Calculated properties

* elementary step Al(CH3)Cl* + * → AlCl* + CH3* on Al-terminated RuAl(100): optB88-vdW//rev-vdW-DF2 (remark: this method puts whole depositions too far uphill) reaction energy (each species adsorbed separately) 0.32 eV
* Si(100)(2×1)-H, one H atop each dimer atom, etch step (*Si)2(*SiH)SiF + HF(g) → (*Si)2SiF2 + *SiH2 (HF breaking the Si-Si dimer bond; biaxially strained by -2%), 1.14 nm² cell: RPBE//r²SCAN+rVV10 (remark: r2SCAN+rVV10 missed its lab check on barriers) activation barrier (from the adsorbed state) 1.49 eV, transition-state energy (relative to the separated reactants) 1.44 eV, reverse barrier 2.32 eV
* single V adatom on C40 VSi2(0001) with mixed Si/V termination, ideal cut: RPBE (remark: not checked against measurements; its lowest form is V on Si's site plus Si adatom; uses lower magnetic states in which it wasn't relaxed; this ideal face wouldn't be stable in equilibrium) effective formation energy (against the bulk, stoichiometric crystal at 300 °C) 0.87 eV
* Σ99 (557)[1-10] symmetric tilt grain boundary in diamond-cubic Ge: PBEsol (remark: not checked against measurements; a lower structure may exist; may not be converged; may depend on the cell's size) work of separation 1.82 J/m²
* the aqueous cleavage of the Hf-O bond of Hf(OH)3-OZr(OH)3 (a cluster model of doped or mixed HfO2) by F⁻, 3 further explicit waters, etchant at 1 mol/L, a path on which the metal first binds the new group: PBE0-D3(BJ)/SMD//B3LYP-D4 (remark: this method missed its lab check; the metal has fewer neighbors than in many solids, so may react far more easily than its film; the metal may hold too few waters; ωB97M-V's barriers on metals are below measured ones; forms with a further bridge, which can be much lower, were left out) Gibbs energy barrier at 25 °C (largest rise from the reactants or any minimum reached first) 54.5 kJ/mol, log10 of the Eyring rate per bond in s⁻¹ (25 °C, 1 mol/L of etchant) 3.2
* InGaZnO4 in No. 10, vacancy–Al complex (V_{Ga}–Al_{Ga}), Ga and Zn ordered in rows, charge -2, spin 1/2, about Cs symmetry, nucleus: Al with 5 O at 1.81 to 1.91 Å, part of the defect, 1.83 Å from the atom with the most spin: PBEsol on HSE06 geometries (remark: the sign means little, as η is near 1) quadrupole coupling eQVzz/h of ²⁷Al 4.94 MHz
* zircon-type ZrSiO4, Si vacancy, charge -3, spin 1/2, about Cs symmetry, nucleus: O with 2 Zr at 2.06 to 2.15 Å and 1 O at 2.23 Å, with the most spin: PBEsol on HSE06 geometries (remark: this charge is never the stable one) isotropic ¹⁷O hyperfine coupling a -43.1 MHz, axial ¹⁷O hyperfine coupling b (A∥ = a + 2b) -111 MHz, quadrupole coupling eQVzz/h of ¹⁷O -11.9 MHz, net spin on the atom (in its Voronoi cell) 0.750 electrons
* amorphous SiO2, one CO molecule: r²SCAN on r²SCAN+rVV10 geometries (remark: not checked against measurements; a learned potential made the glass) barrier to permeation (highest point of the easiest path through the glass, relative to the free gas, median over 5 cells) 0.98 eV, barrier to diffusion (highest point of the easiest path through the glass, relative to the lowest site, median over 5 cells) 1.05 eV
* decomposition of surface-bound CH3C(CH)CHC(CH)CH3 to surface-bound CH3C(C)CHC(CH)CH3 and hydrogen adatom on Ru(10-15): harmonic transition-state theory on optB88-vdW//rev-vdW-DF2 (remark: the same calculation in rev-vdW-DF2 missed its lab check on barriers) log10 of the forward rate constant in s⁻¹ (200 °C) 10.5, log10 of the forward rate constant in s⁻¹ (300 °C) 11.0, log10 of the forward rate constant in s⁻¹ (400 °C) 11.4, log10 of the backward rate constant in s⁻¹ (300 °C, per site at unit coverages) 4.8
* initially bare α-Al2O3(0001), after adsorbing 5.1 HCl per nm², 1.37 nm² cell: r²SCAN+rVV10 highest occupied level of the slab's upper half (relative to vacuum) -8.72 eV, lowest unoccupied level of the slab's upper half (relative to vacuum) -2.62 eV
* F⁺ fragment ion production via e⁻ + BrF2 → BrF + F⁺ + 2e⁻ in the gas phase: PBE0-D3(BJ)//ωB97X-D3(BJ) (remark: not checked against measurements) thermochemical threshold energy at 0 K 18.86 eV
* gaseous c-C4H6F2, name: 1,1-difluorocyclobutane: binary-encounter-Bethe (BEB) theory on Hartree-Fock orbitals with an ωB97M-V threshold peak total electron-impact ionization cross section 10.4 Å²
* CH3NCH* on Al/Sc-terminated Al3Sc(111): optB88-vdW//rev-vdW-DF2 (remark: the same calculation in rev-vdW-DF2 missed its lab check) formation energy (against CH4(g), NH3(g) and H2(g)) 1.50 eV
* Pd2Si in No. 189, oxygen atoms inserted at random interstitial positions, 3.2 per 100 lattice sites: PBEsol (remark: many defects may have changed form on relaxing; a cell changed shape, which a film might not allow) density of states at the Fermi level 0.24 states/(eV atom)
* clean copper (111) surface, reaction [C2F3O2]* + Ru(tmm)(CO)3 → [C2F3O2]Ru(tmm)(CO)2* + CO (Ru(tmm)(CO)3 = tricarbonyl(trimethylenemethane)ruthenium) at a full inhibitor layer of CF3COOH (bound by CF3COOH → C2O2F3* + ½ H2; 6.1 per nm²), 1.48 nm² cell: rev-vdW-DF2//r²SCAN+rVV10 (remark: not checked against measurements; a higher saddle may lie on the way; a spectator ligand has slipped on or left its metal) transition-state energy (relative to the separated reactants) 2.59 eV, activation barrier (from the adsorbed state) 2.85 eV
* cubic InP in No. 216, Cl replacing P, charge +2, no free-carrier scattering, 1e20 defects/cm³: r²SCAN + T-matrix and Boltzmann transport (remark: this method missed its lab check on dopants that give free carriers; the defect's scattering is probably a little low) lattice thermal conductivity at 200 K 28.2 W/(m K), lattice thermal conductivity at 400 K 16.2 W/(m K), lattice thermal conductivity at 600 K 11.5 W/(m K)